Calculated properties

| Formula | Symmetry | Functional | Computed band gap [eV] |
|---|---|---|---|
| L-Mg₂NF | - | HSE06 | 3.7 |
| HgAg₂GeSe₃S | Cm | HSE06 | 0.8 |
| MgV5O10 | P1 | r²SCAN+U | 0.6 |
| Ag₃KTe₂ | C2/m | HSE06 | 0.9 |
| Ca₃GeN₃ | R3̄ | DD-RSH-CAM with spin-orbit coupling | 1.6 |
| Sc₄As₂O₉ | P1 | r²SCANh | 3.8 |
| MgGeTeO₆ | P3̄1c | r2SCAN | 3.6 |
| CdNaCl₃ | Pnma | an optimally tuned hybrid with spin-orbit coupling | 6.7 |
| Sr2Si3O8 | P21/c | r²SCAN0 | 7.4 |
| KNbO(P2O7) | P21/c | G0W0 with spin-orbit coupling | 6.6 |
| W₂NaK₃O₈ | C2/c | HSE06 | 6.4 |
| Cs2HgSiTe4 | I-42m | r²SCANh | 1.8 |
| ordered Mg₀.₈Cd₀.₂Te | I4̄ | HSEsol | 2.9 |
| copper(I) tetracyanoborate | P4̄3m | HSE06 | 4.8 |
| pyrite-type GeN2 | Pa-3 | DD-r²SCANH with spin-orbit coupling | 4.1 |
| TlBS₃ | P2₁/c | HSE06 | 2.6 |